Calculated properties

1. Ta2CoAu (space group P4mm): r2SCAN meta-GGA average Ta Bader charge 0.78 e, average Co Bader charge -0.47 e, average Au Bader charge -1.09 e